DFT results

DFT (PBEsol) run on NbGeP (#129) finished: ΔHf = -0.61 eV atom⁻¹
DFT (PBEsol) run on PbHfSr₄O₈ (#10) (remark: without LO-TO splitting) finished: top zone-centre optical mode = 617 cm⁻¹
DFT (PBEsol) run on AuRb₃SeS (#161) finished: ΔHf = -0.94 eV atom⁻¹
rVV10 run on C₃BrN (#11), in the C₃ClN lattice (remark: doubtful: it relaxed to a cell whose proportions differ from the given one's by over 8%; without LO-TO splitting) finished: top zone-centre optical mode = 2239 cm⁻¹
r2SCAN-L run on rutile SnO2 (P42/mnm), -3.6% biaxial strain in the (100) plane, other dimensions held finished: computed Eg (direct) = 2.261 eV [experimental value: SnO2 (P42/mnm): band gap 3.5 eV (n-type electrode)]
SCAN+rVV10 run on SnZrC₂ (#156) (remark: doubtful) finished: directional harmonic mean hole mass ⟨1/mh*⟩⁻¹ = 0.872 m0
DFT (LDA) run on Zn2HfO4 (Fd-3m) finished: cell volume per atom = 11.1 Å³/atom
DFT (LDA) run on Au₂Ni₃Y (#191) finished: ΔHf = -0.38 eV atom⁻¹
hybrid DFT (HSE06) run on Nb2TiC3 (Immm) finished: lowest q = 0 optical phonon frequency ν_opt (minus sign if imaginary) = 188.6 cm⁻¹
hybrid DFT (HSE06) run on CoAuTe₂ (#194) (remark: without LO-TO splitting) finished: top zone-centre optical mode = 285 cm⁻¹
DFT (r2SCAN) run on CuRh₂Nb (#123) finished: phonon-induced electrical resistivity parallel to the basal plane at room temperature = 11.44 μΩ-cm, c-axis ρe-ph at room temperature = 13.91 μΩ-cm, electron-phonon interaction constant lambda = 0.169, electron mean free path (EMFP) at room temperature = 21.44 nm
DFT (LDA) run on Cd₂Ti (#191) finished: elastic stiffness c13 = 58.04 GPa, elastic stiffness c33 = 178.4 GPa, elastic stiffness c44 = 42.95 GPa, maximum atom-resolved spin moment = 0.000 μ_B, Poisson's ratio (Voigt–Reuss–Hill average) = 0.296, longitudinal wave velocity of the polycrystalline aggregate = 4.596 km s⁻¹